Calculated properties

| Compound | Symmetry | System | Method | Remark | Substitution energy E_sub [eV] |
|---|---|---|---|---|---|
| monoclinic Ti5CuSb2 | C2/c | Li at the Cu position, substitution level 1/4 | r2SCAN | - | 1.25 |
| Rh3Al | I4/mmm | Hg substituting for Al, 1 in 8 | PBEsol | - | 2.49 |
| modified-fluorite ruthenium(IV) oxide | - | W at the Ru position, substitution level 1/8 | r²SCAN+SOC | - | -2.79 |
| CaMnRuSi2 | I-4m2 | Al substituting for Si, 1 in 10 | r2SCAN | - | 1.09 |
| Pd2SnP | Pnma | As substituting for P, 1 in 8 | r2SCAN | - | 0.05 |
| hexagonal dinickel germanide (Ni2Ge) | P63/mmc | Pt at the Ni position (14-fold site), substitution level 1/24 | PBEsol | - | 0.09 |
| tetragonal MgBi2O6 | P42/mnm | Zr at the Bi position, substitution level 1/8 | r²SCAN+rVV10 | - | -6.18 |
| Hf2Ir2Co2InGa | P-4m2 | Tl substituting for In, 1 in 4 | PET-OMat-S (machine-learned potential) | - | 1.20 |
| monoclinic ordered Hf0.25Zr0.75Se1.5Te0.5 | Cm | Cl at the Se position (site 4 of 6), substitution level 1/24 | HSE06+D3(BJ) | doubtful: it includes the strain energy of another functional's geometry | -0.23 |
| orthorhombic silver tetrathiophosphate (Ag3PS4) | Pmn21 | Ca at the Ag position (site 2 of 2), substitution level 1/12 | vdW-DF3-opt1 | doubtful: it includes the strain energy of another functional's geometry | -2.40 |
| rhombohedral LaIr2CoAl4 | R-3m | Fe at the Ir position, substitution level 1/8 | r2SCAN | - | 2.56 |
| monoclinic Ga5P3Se3 | Pm | I at the Se position (3-fold site), substitution level 1/9 | LDA | doubtful: it includes the strain energy of another functional's geometry | 1.17 |
| tetragonal zirconium monosulfide (ZrS) | P4/nmm | Ag at the Zr position, substitution level 1/16 | r²SCAN+SOC | doubtful: it includes the strain energy of another functional's geometry | 2.23 |
| tetragonal RbCaH2F | P4/mmm | Ba at the Rb position, substitution level 1/6 | PBEsol | - | 0.00 |
| Ruddlesden-Popper Ba2SnO4 | I4/mmm | Y substituting for Ba, 1 in 10 | HSE06 | doubtful: it includes the strain energy of another functional's geometry | 0.73 |
| monoclinic Pb2Sn2HgS5 | Cm | Cl at the S position (site 5 of 5), substitution level 1/15 | PET-OMat-S (machine-learned potential) | - | -0.80 |
| hexagonal V4InC2Sb | P-6m2 | Zr at the vanadium position (site 2 of 2), substitution level 1/16 | PBEsol | - | -0.38 |
| Ca2MgAsSb | Cmc21 | Sc substituting for Ca (9-fold site), 1 in 12 | PBEsol | - | 0.92 |
| trigonal Ta2NbV2N5 | P3m1 | Mo at the vanadium position (site 1 of 2), substitution level 1/8 | r²SCAN+SOC | - | 1.36 |
| tetragonal ZrAu2 | I4/mmm | Cu at the Au position, substitution level 1/18 | PBEsol | - | 0.82 |
| A15 Mo3Si | Pm-3n | Re substituting for Si, 1 in 8 | HSE06 | doubtful: it includes the strain energy of another functional's geometry | 2.45 |
| tetragonal Hf2TiTaN | P4/mmm | Nb at the Hf position, substitution level 1/12 | PBEsol | - | 0.28 |
| rhombohedral ordered Sc0.4Ga0.2Al0.4N | R3m | Hg at the Al position (site 2 of 2), substitution level 1/8 | LDA | doubtful: it includes the strain energy of another functional's geometry | 7.70 |
| tetragonal Ti2Ga | I4/mmm | Zr at the Ti position, substitution level 1/18 | HSE06 | - | 0.29 |
| YVO4 | I41/amd | Sc substituting for Y, 1 in 6 | PET-OMAD-S (machine-learned potential) | - | 1.10 |
| α-tin(II) sulfide | - | Be at the Sn position, substitution level 1/16 | HSE06 | - | -0.56 |
| stannite-type CZGSe | - | Ta at the Cu position, substitution level 1/8 | r²SCAN+SOC | doubtful: it includes the strain energy of another functional's geometry | 1.85 |
| triclinic SrBiVO5 | P-1 | Cl at the O position (site 3 of 5), substitution level 1/20 | HSE06 | - | 2.43 |
| trigonal lead germanate (Pb5Ge3O11) | P3 | Bi at the Pb position (site 7 of 9), substitution level 1/15 | WC | doubtful: it includes the strain energy of another functional's geometry | 1.55 |
| hexagonal Hf4AuGaN2 | P-6m2 | Fe at the Ga position, substitution level 1/4 | SevenNet-0 (machine-learned potential) | - | 2.09 |
| orthorhombic NbRh | Pmma | Fe at the Rh position (site 1 of 2), substitution level 1/12 | r2SCAN | - | 1.78 |
| orthorhombic ordered In0.6Ga0.4P0.2Sb0.8 | Imm2 | As at the Sb position (site 1 of 4), substitution level 1/12 | PET-OMat-S (machine-learned potential) | - | -0.22 |